First-principles data

dissociation of adsorbed Al(C2H5)F into Al(C2H5)* and F* on Al-terminated Al3Ta(110) by optB88-vdW//rev-vdW-DF2 (remark: this method puts whole depositions too far uphill) -> ΔE of reaction with adsorbates at infinite separation 0.67 eV
surface step SiIOC(CH3)(CHC(CH3)(O))* → SiOC(CH3)(CHC(CH3)(O))* + I* on the Co/Si-terminated CoSi(100) surface by RPBE//rev-vdW-DF2 (remark: not checked against measurements; close to its periodic image, so may depend on the cell's size) -> ΔE of reaction with adsorbates at infinite separation 0.09 eV
reaction SiH* → H* + Si* on Ni/Si-terminated NiSi(010) (axes b < a < c) by r2SCAN+rVV10//rev-vdW-DF2 (remark: not checked against measurements) -> ΔE of reaction with adsorbates at infinite separation -0.20 eV
bare MgO(100), ligand transfer O* + Hhfac → O-H* + hfac*, which hands hfac to a top Mg atom (originally bonded to 5 O), 1.41 nm² cell by rev-vdW-DF2//r2SCAN+rVV10 (remark: not checked against measurements) -> reaction energy relative to the separated reactants -1.67 eV
SiOC(CF3)(CHC(CF3)(O))* → hfac* + Si* on the Ir(211) surface, hfac: hexafluoroacetylacetonate by optB88-vdW//rev-vdW-DF2 (remark: not checked against measurements) -> ΔE of reaction with adsorbates at infinite separation 0.32 eV
reaction Ti(N(CH3)2)4* + H* → Ti(N(CH3)2)3* + HN(CH3)2* on Al-terminated Al3Ti(110) by RPBE//rev-vdW-DF2 (remark: this method puts whole depositions too far uphill) -> ΔE of reaction with adsorbates at infinite separation -1.58 eV
the reaction CH2C(O)CHC(C)O* → CHC(O)CHC(C)O* + H* on Rh(211) by r2SCAN+rVV10//rev-vdW-DF2 (remark: not checked against measurements; the slab's lower magnetic state isn't used) -> ΔE of reaction with adsorbates at infinite separation 0.09 eV
reaction CH2NH2* → CHNH2* + H* on Ru/Si-terminated CsCl-type RuSi(110) by optB88-vdW//rev-vdW-DF2 (remark: not checked against measurements) -> ΔE of reaction with adsorbates at infinite separation 0.34 eV
I elimination from adsorbed cyclo[CH(SiI2)CHCHCHCH] to adsorbed cyclo[CH(SiI)CHCHCHCH] plus adsorbed I on the Si-terminated NbSi2(10-12) surface by rev-vdW-DF2 (remark: not checked against measurements; a bond is so stretched that an adsorbate may be little more than its pieces) -> ΔE of reaction with adsorbates at infinite separation -0.22 eV
clean (110) facet of Mo, reaction Mo(MeCp)(CO)2(NO) → Mo(MeCp)(CO)2* + NO* (Mo(MeCp)(CO)2(NO) = dicarbonyl(methylcyclopentadienyl)(nitrosyl)molybdenum), 1.12 nm² supercell by RPBE//r2SCAN+rVV10 (remark: not checked against measurements) -> reaction energy with the products still adsorbed and the surface annealed, referenced to the separated reactants -2.29 eV
Cl transfer from TiCpCl3* to AlH2* giving TiCpCl2* and AlH2Cl* on Al-terminated γ-TiAl(110) by RPBE//rev-vdW-DF2 (remark: this method puts whole depositions too far uphill; may include the slab's own magnetism; a bond is so stretched that an adsorbate may be little more than its pieces) -> ΔE of reaction with adsorbates at infinite separation -0.81 eV
the reaction CHCC* → CCC* + H* on Ru(10-15) by optB88-vdW//rev-vdW-DF2 (remark: not checked against measurements) -> ΔE of reaction with adsorbates at infinite separation 0.36 eV